First-principles data

LDA+SOC predicts that tetragonal YZnAsO in P4/nmm, No. 129 has a hole effective mass mh* harmonically averaged over directions of 0.293 m_0. PBEsol gives hexagonal YBr3 in P63/m, No. 176 a hole effective mass mh* harmonically averaged over directions of 1.123 m_0. mBJ gives tetragonal AgAl3In2Se8 in P-4, No. 81 a hole effective mass mh* harmonically averaged over directions of 1.185 m_0 and a median optical transition energy of 6.151 eV. PBEsol predicts that tetragonal ordered Ba0.5Ca0.5SnO3 in P4/mmm, No. 123 (remark: doubtful) has a hole effective mass mh* harmonically averaged over directions of 0.985 m_0.